First-principles data

Calculations on a neutral missing Fe atom (next to 4 B, 3 Co and 8 Fe) in Fe₃CoB₂ (space group Fmm2, orthorhombic) (biaxially strained by +1.6% in the (010) plane (tetragonal {110}), cell of 24 atoms) with LDA yield a mean radial shift ⟨Δr⟩ of the defect's first neighbours (negative if inward) of -0.030 Å and a displacement d_max of the most displaced host atom of 0.090 Å. With LDA, we obtain for C54 TiSi₂(100) (space group Fddd, orthorhombic) (film 5.9 angstroms in thickness) an average distance from each atom to its closest neighbor of 2.438 Å, a z_max − z_min of the slab's atomic positions of 4.661 Å and a shortest interatomic contact of 2.391 Å.